## Ba3SrMn2O6 (C2)
HSE06 results
theoretical band gap: 0.00 eV

## tetragonal YRh2Si2 (I4/mmm)
r²SCAN results
density of states N(E) averaged over approximately E_F ± 0.4 eV: 0.420 states/eV per atom
highest phonon frequency at q = 0 for the cell used in the calculation: 438.0 cm⁻¹

## Ir2NiCuAl6 (Amm2)
r²SCAN results
ρ: 8.211 g/cm^3
⟨d_NN⟩: 2.546 angstrom
a: 4.407 angstrom
cell length b: 4.408 angstrom
c-axis lattice parameter: 13.92 angstrom
average of the 14 shortest interatomic distances from the Ir site: 2.775 angstrom

## monoclinic Nb2Se9 (C2/c)
HSE06+D3 results
ρ: 5.133 g/cm^3
⟨d_NN⟩: 2.404 angstrom
a: 10.94 angstrom
cell length b: 12.93 angstrom
c-axis lattice parameter: 8.249 angstrom
β angle of the conventional unit cell: 96.05 degrees

## WTiSi2C4 (P3m1), P3m1 order with 20% unlike pairs
r²SCAN results
a: 3.159 angstrom
c-axis lattice parameter: 10.82 angstrom
ρ: 5.963 g/cm^3
⟨d_NN⟩: 1.929 angstrom

## orthorhombic Pd6AlSb (Cmmm)
PBEsol results
remark: doubtful: it relaxed to a cell whose proportions differ from the given one's by over 8%
density of states N(E) averaged over approximately E_F ± 0.4 eV: 0.456 states/eV per atom
energy difference ΔE with respect to the P4/mmm ordered configuration: 6.787 meV atom⁻¹

## tetragonal Ag2FeCuP2O8 (P-4), ε_[001] = -1.5%, uniaxial
HSE06 results
remark: doubtful: it relaxed to a cell whose proportions differ from the given one's by over 8%
theoretical band gap: 1.54 eV

## triclinic C19Cr2Fe3O19Sb2 (P-1), ε_[010] = -2%, uniaxial
HSE06 results
theoretical band gap: 2.79 eV

## rhombohedral Li2AgAsI6 (R-3)
MACE-MPA-0 (machine-learned potential) results
remark: without LO-TO splitting
highest optical phonon frequency at Γ: 189 cm⁻¹

## tetragonal LiPt4PdSb (P4/mmm)
PBEsol results
density of states N(E) averaged over approximately E_F ± 0.2 eV: 0.620 states/eV per atom

## rhombohedral Ti3Nb2V2N7 (R3m), 10 GPa
AM05 results
density of states N(E) averaged over approximately E_F ± 0.4 eV: 0.552 states/eV per atom

## rhombohedral Rb2KAu3Bi2 (R-3m), +4.5% shear, axes [0001] and [11-20]
WC results
effective mass of electrons: 0.39 m_0

## C54 TiGe2 (Fddd), +2% uniaxial strain along [100]
r²SCAN results
density of states N(E) averaged over approximately E_F ± 0.2 eV: 0.331 states/eV per atom
E(ε) − E(0): 4.005 meV atom⁻¹
longitudinal stress in uniaxial tension (+) or compression (−): 4.086 GPa

## chalcopyrite CuGaS2 (I-42d), -3.6% biaxial strain in the (110) plane
PBEsol results
E(ε) − E(0): 26.29 meV atom⁻¹
mean in-plane stress (negative in compression): -6.111 GPa

## rhombohedral NaLuSe2 (R-3m), at the lattice parameters of NaGdSe2
PET-OMat-S (machine-learned potential) results
bulk modulus B: 30 GPa

## rhombohedral NaBrF2 (R-3m), 5 GPa
r²SCAN results
effective mass of electrons: 0.79 m_0

## monoclinic Sr2LuAsO6 (C2/m)
MACE-MPA-0 (machine-learned potential) results
modulus of rigidity (Hill average): 55.80 GPa
modulus of elasticity (Hill average): 148.5 GPa
ν_H: 0.331
polycrystalline longitudinal elastic wave velocity v_l: 5.733 km s⁻¹
isotropic aggregate V_S: 2.882 km s⁻¹
Θ_D (elastic): 410.5 K

## tetragonal Sc2Ni3MnGe4 (P-4m2)
LDA results
density of states N(E) averaged over approximately E_F ± 0.2 eV: 0.593 states/eV per atom
degree of spin polarisation around E_F: -10.05 %
largest local magnetic moment (spin contribution): 1.762 Bohr magnetons

## V2MoTiN4 (P-6m2)
HSE06 results
density of states N(E) averaged over approximately E_F ± 0.2 eV: 0.377 states/eV per atom
modulus of rigidity (Hill average): 219.1 GPa
modulus of elasticity (Hill average): 544.3 GPa
elastic stiffness coefficient c11: 580.1 GPa
elastic stiffness coefficient c12: 233.8 GPa
elastic stiffness coefficient c13: 184.5 GPa

## tetragonal WO3 (P4/ncc), ε_[001] = -0.75%, uniaxial
TPSSh results
remark: doubtful
spectral reflectance at 589 nm: 23.75 %
k (589 nm): 0.031

## V3Cr3Ge2 (R32), +1.6% biaxial strain in the (0001) plane
OFR2 results
density of states N(E) averaged over approximately E_F ± 0.2 eV: 0.523 states/eV per atom

## Mn3Si (Pm-3n)
MS-B86bl results
magnetic moment: 0.51 μB/atom

## FeCo2Al (P4/mmm)
PBEsol results
volume per atom: 11.1 Å³/atom

## hexagonal SrZnSn (P-6m2)
HSE06 results
density of states N(E) averaged over approximately E_F ± 0.2 eV: 0.317 states/eV per atom